Simulation summary

## monoclinic Na3 P1 S2 Se2 (P2_1)
RPBE results
remark: doubtful: it includes the strain energy of another functional's geometry
energy relative to the Fmm2 order: 5.846 meV/atom